{"compound": "free-standing (100) slab of polar orthorhombic (Pca21) HfO2 with 6 cation layers", "system": "bulk P along [001], NH3 surface density of 2 per 25 Å² on each of the two faces", "method": "r2SCAN+rVV10", "remark": "not checked against measurements; it may have no barrier to the lower form; only metastable", "surface stress along the 5.01 Å cell edge (tensile positive) [N/m]": -1.77, "surface stress perpendicular to the 5.01 Å cell edge (tensile positive) [N/m]": -2.43, "abs. shear surface stress (along the 5.01 Å cell axis) [N/m]": 0.50}